Simulation summary

Crystal & System & Theory & Remark & ¹⁷O C_Q [MHz] \\
\hline
amorphous InGaZnO4 & O atom (bonded to 1 In and 3 Zn; 3.28 Å from the defect) at an O vacancy (charge +2; the missing O was bonded to 1 In and 3 Zn; nearest metals Zn at 2.0 Å, Zn at 2.1 Å, In at 2.3 Å, Zn at 2.6 Å and In at 3.2 Å) & LAK on r2SCAN geometries & such values missed their lab check; a learned potential made the glass & -2.61 \\